{"compound": "bare Ru(0001)", "system": "tricarbonyl(trimethylenemethane)ruthenium adsorbed on a full inhibitor layer of C6H6 (bound by C6H6 → C6H6*; 2.5 per nm²), less one molecule per cell,, 1.57 nm² cell", "method": "r2SCAN+rVV10", "shortest distance from the molecule's C to the surface's Ru [Å]": 1.94, "height of the precursor's Ru above the undisturbed layer's top heavy atom [Å]": 0.1, "net Bader charge of the adsorbed molecule [e]": -1.48}